Crystal; Space group; Case; Theory; Remark; Result
zirconium niobium carbide (ZrNbC2); C2/m; spin-orbit: if heavy; r2SCAN with the coupling to phonons; -; Sommerfeld constant from r2SCAN with any spin-orbit coupling correction included 4.20 mJ/(mol K²)
strontium vanadium sulfide (SrVS3); Cmc2_1; (021) facet; r2SCAN; may be polar; surface energy γ 0.32 J m-2
La4HgTe3; Cmmm; -; r2SCAN+rVV10; -; theoretical band gap 0.00 eV
ordered In0.5Al0.5N; Pmc2_1; -; DD-r2SCANH with spin-orbit coupling; -; DD-r2SCANH minimum direct gap minus fundamental gap 0.00 eV
thallium scandium nitride (TlSc4N3); P6_3/mmc; -; r2SCAN; -; "crystallographic density Dx 6.21 g/cm3; E_hull (compound itself excluded from the hull) -3 meV/atom; cohesive energy of the solid 5.81 eV per atom; total DOS at the Fermi energy 0.21 per eV per atom"
PrAsTe; Pnma; -; HSE06; -; "thermal-conductivity-weighted median phonon mean free path at room temperature from HSE06 BTE calculations 29.7 nm; τ_4ph⁻¹/τ_tot⁻¹ for heat-carrying phonons at room temperature (HSE06, Boltzmann equation) 5.2 %"
magnesium mercury telluride (Mg2HgTe3); Imm2; -; r2SCAN; -; volume per atom 34.3 Å3/atom
TiCr3Mn2B4; Amm2; -; r2SCAN; -; volume per atom 9.4 Å3/atom
intermetallic Sr3Cu4Zn4; Immm; -; r2SCAN; -; ΔEf -0.10 eV per atom
intermetallic Ti4CrBi2; I4/mcm; -; r2SCAN; -; "largest atomic magnetic moment 1.10 μB; saturation magnetization 0.02 T; absolute value of the spin polarization at EF 30 %; energy of the lowest non-ferromagnetic order relative to the ferromagnetic state 5 meV per magnetic atom"
intermetallic Mn2Rh (130) surface; Cmcm; -; r2SCAN; -; work function Φ 3.94 eV
NaPdPS4; I4/mcm; -; r2SCAN+rVV10; -; "crystallographic density Dx 2.99 g/cm3; E_hull (compound itself excluded from the hull) -13 meV/atom; cohesive energy of the solid 3.72 eV per atom"
Sn(CO3)2; Pa-3; -; r2SCAN; -; "modulus of rigidity 24.2 GPa; modulus of elasticity 65.4 GPa"
sodium indium sulfide (NaIn5S8); F-43m; -; Boltzmann equation in r2SCAN+rVV10; -; "off-diagonal fraction κOD/κL at room temperature (BTE, r2SCAN) 14.88 %; κL,max/κL,min at room temperature (r2SCAN, BTE) 1.00; worst-direction phonon thermal conductivity kph at room temperature (Boltzmann transport, r2SCAN) 1.80 W m⁻¹ K⁻¹; average relative linewidth ⟨Γ/ω⟩ at room temperature from the r2SCAN phonon Boltzmann equation 3.75 %; average lattice thermal conductivity at room temperature from the Boltzmann transport equation with r2SCAN 1.80 W m⁻¹ K⁻¹; average lattice thermal conductivity at room temperature for a grain size of 50 nm (r2SCAN+rVV10) 1.1 W m⁻¹ K⁻¹"
scandium cadmium telluride (Sc6CdTe2); Pnma; -; PBEsol; -; "crystallographic density Dx 5.08 g/cm3; E_hull (compound itself excluded from the hull) 27 meV/atom; total DOS at the Fermi energy 1.09 per eV per atom"
In3SbS6; P21/m; (001) surface; r2SCAN+rVV10; -; surface energy γ 0.35 J m-2
potassium thallium gadolinium iodide (K2TlGdI6); P2_1/c; -; r2SCAN+rVV10; -; "crystallographic density Dx 4.70 g/cm3; E_hull (compound itself excluded from the hull) 19 meV/atom; cohesive energy of the solid 3.18 eV per atom"
Y2Mo3Ge4; Pnma; -; r2SCAN; -; K0 148 GPa
magnesium rhodium silicide (Mg2RhSi); P6_3/mmc; -; r2SCAN; -; volume per atom 16.7 Å3/atom
strontium osmium tantalum oxide (Sr2OsTaO6); C2/m; (001) facet; r2SCAN; -; work function Φ 3.41 eV
Sr6MgZr(BO3)6; R-3; -; r2SCAN; -; volume per atom 12.2 Å3/atom
iron dititanate; Cmcm; -; Boltzmann equation in r2SCAN+U; without scattering by spins; "ratio of maximum to minimum directional lattice thermal conductivity at room temperature from the Boltzmann transport equation with r2SCAN+U 1.12; smallest principal value of the lattice thermal conductivity tensor at room temperature from the Boltzmann transport equation with r²SCAN+U 7.42 W m⁻¹ K⁻¹; directionally averaged κL at room temperature (BTE, r2SCAN+U) 7.77 W m⁻¹ K⁻¹; r2SCAN+U direction-averaged lattice thermal conductivity κL for 50 nm grains at room temperature 4.2 W m⁻¹ K⁻¹"
intermetallic Fe7Co; Im-3m; wavelength: 633, thickness: 10; r2SCAN, for the best-conducting or the mean polarisation; above a zero of ε1 at 2.05 eV that is too damped to count; lowest plasmon energy (best-conducting or mean polarization) 7.08 eV
calcium copper vanadium oxide (CaCu2V2O8); P2_1/c; -; r2SCAN+U; the magnetic order is undecided; "largest atomic magnetic moment 0.71 μB; saturation magnetization 0.00 T; energy of the lowest non-ferromagnetic order relative to the ferromagnetic state -1 meV per magnetic atom"
TiVC2; R-3m; -; r2SCAN, for the best-conducting or the mean polarisation; above a zero of ε1 at 1.18 eV that is too damped to count; lowest plasmon energy (best-conducting or mean polarization) 12.48 eV
ordered Mg0.5Hg0.5Te; R3m; -; strained cells' stresses (r2SCAN); -; P-wave modulus (AMSET input) 57 GPa
N3SO2F; Cc; -; r2SCAN+rVV10; -; K0 13 GPa
silicon monotelluride; P-3m1; -; r2SCAN+rVV10; -; volume per atom 25.8 Å3/atom
intermetallic Ta6Mo5Pt; Immm; -; r2SCAN; -; "r2SCAN product λ⟨ω²⟩ of EPC constant and mean square phonon frequency 116 meV²; ω_log 19.1 meV"
lithium iridium fluoride (LiIrF6); R-3; -; r2SCAN; -; "crystallographic density Dx 5.29 g/cm3; E_hull (compound itself excluded from the hull) -29 meV/atom; cohesive energy of the solid 3.84 eV per atom"
La3GaTe2; Fddd; -; HSE06; -; "crystallographic density Dx 6.17 g/cm3; E_hull (compound itself excluded from the hull) 29 meV/atom"
rubidium copper telluride (RbCuTe3); C2/c; -; HSE06; -; ΔEf -0.35 eV per atom